Simulation summary

r2SCAN gives monoclinic Nb2Cr3B4 (P21/c) (remark: metallic, and in good metals electrons carry most of the heat) a Pugh ratio (K/G) of 1.36, a longitudinal wave velocity of 9.03 km s⁻¹, a transverse sound velocity of 5.50 km s⁻¹, a Debye-averaged speed of sound of 6.08 km s⁻¹, a characteristic Debye temperature Θ of 842 K and a κ_min of 2.4 W/(m K).
r2SCAN predicts that tetragonal Hf4Fe3Cu (P4/mmm) has an imaginary part of the dielectric constant due to interband transitions at 0.5 eV of 59, an imaginary part of the dielectric constant due to interband transitions at 0.75 eV of 41, an imaginary part of the dielectric constant due to interband transitions at 1 eV of 34, an imaginary part of the dielectric constant due to interband transitions at 1.25 eV of 24, an imaginary part of the dielectric constant due to interband transitions at 1.5 eV of 18 and an imaginary part of the dielectric constant due to interband transitions at 2 eV of 17.
HSE06 predicts that tetragonal GdPd2O4 (I41/a) has a theoretical band gap of 0.00 eV.
r²SCAN shifted to the HSE06 gap predicts that orthorhombic PbS3O10 (Pbcn) has a zero-frequency electronic refractive index of 1.70, an ε_∞ of 2.91, a refractive index at a wavelength of 589 nm of 1.72, an optical birefringence (λ → ∞) of 0.004, a 589 nm birefringence of 0.004 and a constringence of 55.